DFT results

crystal; space group; case; functional; remark; result
MoRu; P4/mmm, #123; -; PBE; -; lowest optical phonon at the zone centre (negative if imaginary) 147.2 cm⁻¹
Sr₂HfSnO₆; Fm3̄m, #225; keeping the Sr₂HfGeO₆ lattice; PBEsol; -; "lowest optical phonon at the zone centre (negative if imaginary) -213.0 cm⁻¹; mean electronic relative permittivity 4.201; long-wavelength refractive index (mean over directions) 2.050; birefringence (extraordinary less ordinary index) 0.000"
GeSi2; Imm2; +1.6% biaxial strain in the (001) plane; PBEsol; -; lowest optical phonon at the zone centre (negative if imaginary) 99.44 cm⁻¹
InGa₃Al₂N₆; P4̄m2, #115; -; PBE; -; "lowest optical phonon at the zone centre (negative if imaginary) 91.96 cm⁻¹; mean electronic relative permittivity 6.022"
cubic perovskite lead hafnate; -; -; PET-MAD-S 1.6 (machine-learned potential); -; lowest optical phonon at the zone centre (negative if imaginary) -133.9 cm⁻¹
Li₂YInO₄; I4̄m2, #119; -; r2SCAN; -; lowest optical phonon at the zone centre (negative if imaginary) 41.70 cm⁻¹
ordered Ga₀.₅Al₀.₅P; Cm, #8; +0.8% equibiaxial strain in (001); PBEsol; -; "lowest optical phonon at the zone centre (negative if imaginary) 84.05 cm⁻¹; mean electronic relative permittivity 9.476; long-wavelength refractive index (mean over directions) 3.078"
ScSbSTe₂; R3m, #160; -; optB88-vdW; -; lowest optical phonon at the zone centre (negative if imaginary) 39.42 cm⁻¹
TiAl; P-6m2; -1.6% biaxial strain in the (11-20) plane; PBE; -; lowest optical phonon at the zone centre (negative if imaginary) 169.8 cm⁻¹
L10 TiGa; P4/mmm, #123; uniaxial ε_[001] = +2.4%, ε⊥ = 0; PBE; -; lowest optical phonon at the zone centre (negative if imaginary) 178.0 cm⁻¹
wurtzite gallium nitride; -; -3% equibiaxial strain in (112̄0); GFN1-xTB (tight binding); -; lowest optical phonon at the zone centre (negative if imaginary) 92.92 cm⁻¹
KBa₂Ta₃O₉; P3̄m1, #164; -; MACE-MPA-0 (machine-learned potential); -; lowest optical phonon at the zone centre (negative if imaginary) 93.40 cm⁻¹
manganese gallium nitride; Pm3̄m, #221; -; PET-OMat-S (machine-learned potential); -; lowest optical phonon at the zone centre (negative if imaginary) 148.1 cm⁻¹
theta-alumina; C2/m, #12; +2.25% shear, axes [001] and [010]; MACE-MPA-0 (machine-learned potential); -; lowest optical phonon at the zone centre (negative if imaginary) 183.9 cm⁻¹
Ca2AlNbS6; R3; -; PET-OMat-S (machine-learned potential); -; lowest optical phonon at the zone centre (negative if imaginary) 103.4 cm⁻¹
Ti₂CO₂; I4̄m2, #119; under an applied pressure of 2 GPa; MACE-MPA-0 (machine-learned potential); -; lowest optical phonon at the zone centre (negative if imaginary) 143.9 cm⁻¹
H₂HfTeO₆; R3̄, #148; -; r2SCAN; -; lowest optical phonon at the zone centre (negative if imaginary) -1430 cm⁻¹
SrMgDySbO₆; F4̄3m, #216; -; SevenNet-0 (machine-learned potential); -; lowest optical phonon at the zone centre (negative if imaginary) -231.5 cm⁻¹
Ba₃Ti₂PbO₉; Cmmm, #65; -; MACE-MPA-0 (machine-learned potential); -; lowest optical phonon at the zone centre (negative if imaginary) -305.6 cm⁻¹
NiAuCu₂Sn₄; P3m1, #156; -; SevenNet-l3i5 (machine-learned potential); -; lowest optical phonon at the zone centre (negative if imaginary) 44.01 cm⁻¹
Ba₂TiPbO₆; P4/mmm, #123; -; SevenNet-0 (machine-learned potential); -; lowest optical phonon at the zone centre (negative if imaginary) -324.9 cm⁻¹
ZrWS₄; P6̄m2, #187; -; GFN1-xTB (tight binding); doubtful: it relaxed to a cell whose proportions differ from the given one's by over 8%; lowest optical phonon at the zone centre (negative if imaginary) 24.08 cm⁻¹
ScNbO4; Cmmm; +0.75% uniaxial strain along [100]; MACE-MPA-0 (machine-learned potential); -; lowest optical phonon at the zone centre (negative if imaginary) -136.2 cm⁻¹
Cd3Mg3S5Se; Pmm2; -; PBEsol; -; lowest optical phonon at the zone centre (negative if imaginary) 48.97 cm⁻¹